When K(110) on a ZrO2(210) (polar orthorhombic hafnia type) substrate is calculated with r²SCAN+rVV10 (remark: this method failed a lab check: a work of adhesion's change between two substrates), the interfacial work of separation is 0.76 J m⁻², the metal–substrate work of adhesion Wa (not exceeding 2σ_metal) is 0.26 J m⁻² and the wetting angle is 0 degrees.
We ran r²SCAN+rVV10 on the NiMnSb(111)/SrF2(111) interface (remark: this method failed a lab check: work of separation) and found that its interfacial work of separation is 1.15 J m⁻².
When the Sb2Se3(101)/CdF2(110) interface is calculated with r²SCAN+rVV10, the interfacial work of separation is 0.41 J m⁻², the minimum distance across the interface d_min is 2.50 Å and the interface dipole is 0.14 eV.
When the Sr2Ru3O10(100)/AlGa3N4(010) [wurtzite (11-20)] interface is calculated with r²SCAN+rVV10 (remark: this method failed a lab check: work of separation), the interfacial work of separation is 0.93 J m⁻².
When Pm-3m FeNi3(110) on Pmmn Cu3Sn(100) is calculated with r²SCAN+rVV10, the interfacial work of separation is 3.48 J m⁻², the minimum distance across the interface d_min is 2.43 Å and the contact potential difference (CPD) is -0.24 eV.
We ran r²SCAN+rVV10 on the cubic ZnS(100)/SrCeN2(10-14) interface and found that its interfacial work of separation is 1.51 J m⁻², its minimum distance across the interface d_min is 1.95 Å and its interface dipole is 2.01 eV.
When the RhSi(100)/TaN(10-10) [P-6m2] interface is calculated with r²SCAN+rVV10, the interfacial work of separation is 1.66 J m⁻², the minimum distance across the interface d_min is 1.86 Å and the contact potential difference (CPD) is -0.83 eV.
We ran r²SCAN+rVV10 on the Y2O3(110)/BeSe(110) interface and found that its interfacial work of separation is 1.86 J m⁻², its minimum distance across the interface d_min is 1.54 Å and its interface dipole is -3.16 eV.
We ran r²SCAN+rVV10 on the cubic GeTe(100)/LaP(100) interface and found that its interfacial work of separation is 1.08 J m⁻², its minimum distance across the interface d_min is 2.50 Å and its interface dipole is 1.24 eV.
When the PdAs2(110)/Mo3Ga(110) interface is calculated with r²SCAN+rVV10, the interfacial work of separation is 3.76 J m⁻², the minimum distance across the interface d_min is 2.48 Å and the contact potential difference (CPD) is 0.94 eV.
When the SrHfO3(010)/ZnAl2Te4(100) interface is calculated with r²SCAN+rVV10, the interfacial work of separation is 0.27 J m⁻², the minimum distance across the interface d_min is 2.82 Å and the interface dipole is 0.04 eV.
When the Mg2NF(001)/tetragonal BaTiO3(100) interface is calculated with r²SCAN+rVV10, the interfacial work of separation is 2.72 J m⁻², the minimum distance across the interface d_min is 1.98 Å and the interface dipole is -2.27 eV.
When Imm2 Cu2GeTe3(010) on F-43m CuCl(110) is calculated with r²SCAN+rVV10 (remark: this method failed a lab check: work of separation), the interfacial work of separation is 0.23 J m⁻².
We ran r²SCAN+rVV10 on CuZn(110) on a SiC(11−20) (4H type) substrate (remark: this method failed its lab check) and found that its interfacial work of separation is 2.31 J m⁻², its metal–substrate work of adhesion Wa (not exceeding 2σ_metal) is 2.31 J m⁻² and its wetting angle is 64 degrees.
We ran r²SCAN+rVV10 on P21/m ZrTe3(001) on Cmcm CaAg(001) and found that its interfacial work of separation is 1.60 J m⁻², its minimum distance across the interface d_min is 2.87 Å and its contact potential difference (CPD) is 1.69 eV.
When the cubic ZnS(110)/CaPtO3(110) interface is calculated with r²SCAN+rVV10, the interfacial work of separation is 1.62 J m⁻², the minimum distance across the interface d_min is 1.97 Å and the interface dipole is -0.29 eV.
We ran r²SCAN+rVV10 on the Ag(111)/YCo5(0001) interface and found that its interfacial work of separation is 3.22 J m⁻², its minimum distance across the interface d_min is 2.68 Å and its contact potential difference (CPD) is 0.03 eV.
When the ilmenite-type CaSnO3(0001)/GeSb2Te4(0001) interface is calculated with r²SCAN+rVV10, the interfacial work of separation is 0.34 J m⁻², the minimum distance across the interface d_min is 3.36 Å and the interface dipole is -0.64 eV.
When the hexagonal NbN(10-10)/ZnSiO3(010) interface is calculated with r²SCAN+rVV10 (remark: this method failed a lab check: work of separation), the interfacial work of separation is 0.71 J m⁻².
We ran r²SCAN+rVV10 on Pnma TiSi(210) on Fm-3m HfN(100) and found that its interfacial work of separation is 1.99 J m⁻², its minimum distance across the interface d_min is 2.17 Å and its contact potential difference (CPD) is 2.29 eV.
When P6/mmm ZrB2(11-20) on P42/nmc HfO2(001) is calculated with r²SCAN+rVV10 (remark: this method failed a lab check: work of separation), the interfacial work of separation is 2.25 J m⁻².
When the TaB(010)/TiN(100) interface is calculated with r²SCAN+rVV10, the interfacial work of separation is 2.81 J m⁻², the minimum distance across the interface d_min is 2.25 Å and the contact potential difference (CPD) is 1.68 eV.
When the TaC(100)/hexagonal La(0001) interface is calculated with r²SCAN+rVV10, the interfacial work of separation is 2.57 J m⁻², the minimum distance across the interface d_min is 2.59 Å and the contact potential difference (CPD) is 0.32 eV.
We ran r²SCAN+rVV10 on P-3m1 HfS2(0001) on Pn-3m Cu2O(111) and found that its interfacial work of separation is 0.66 J m⁻², its minimum distance across the interface d_min is 2.25 Å and its interface dipole is 0.59 eV.